First-principles data

r2SCAN+rVV10 gives an O atom (in C2H6AlO3; bonded to H and O; donating an H bond to O) of the adsorbed product of the step O-AlMe2* + O3 → O-AlMe(CH2-OOOH)* (earlier: AlMe3 monomer binds at O-H and loses Me as CH4) on hydroxylated α-cristobalite SiO2(101) (single silanols, 4.9 OH/nm²) (surface coverage 0.61 nm⁻²) (remark: the product may have lower forms) a bonded O–H distance of 0.98 Å, a bond distance R(O–O) of 1.43 Å, a d(H···O) of the donated H-bond of 2.18 Å and a Δz above the uppermost heavy atom of the adsorbate-free surface of 0.8 Å.